RPBE ΔSCF on r2SCAN+rVV10 geometries run on bare RuAl(110), surface Ru atom (bonded to 6 Al and 4 Ru, and to Cl of the adsorbate; 0.1 Å above the adsorbate-free surface's top heavy atom; one of 2 alike) beside reacted SiCl2 (split into ClSi (on Al and Ru) and Cl (on Al and Ru)), coverage 1.00 per nm² (remark: its lab check passed, but had no case like this; other products may be lower) finished: binding energy offset of the ruthenium 3d5/2 photoemission peak from the substrate's own peak = -0.02 eV